Calculated properties

Formula	Case	Functional	Result
gas-phase abstraction Pt(MeCp)(CH3)3 + OH → Pt(cyclo[C(CH2)CHCHCHCH])(CH3)3 + H2O	-	ωB97X-D3(BJ)	Hirshfeld atomic charge of platinum in product 1 0.49 e; O-H bond length in the second product (bond formed by the reaction) 0.96 Å; Mayer bond order of the second product's new oxygen–hydrogen bond 1.00; net charge on O in the second product from Hirshfeld population analysis -0.33 e
gas-phase abstraction Pt(CH3)2(cod) + Cl → Pt(cyclo[CH2CH2CHCHCH2CHCHCH])(CH3)2 + HCl	cod: 1,5-cyclooctadiene	ωB97X-D3(BJ)	Hirshfeld atomic charge of platinum in product 1 0.35 e; Cl-H bond length in the second product (bond formed by the reaction) 1.28 Å; Mayer bond order of the second product's new chlorine–hydrogen bond 0.99; net charge on Cl in the second product from Hirshfeld population analysis -0.13 e
gas-phase abstraction Pt(MeCp)(CH3)3 + CH3 → Pt(MeCp)(CH2)(CH3)2 + CH4	-	ωB97X-D3(BJ)	Hirshfeld atomic charge of platinum in product 1 0.49 e; C-H bond length in the second product (bond formed by the reaction) 1.10 Å; Mayer bond order of the second product's new carbon–hydrogen bond 1.00; net charge on C in the second product from Hirshfeld population analysis -0.17 e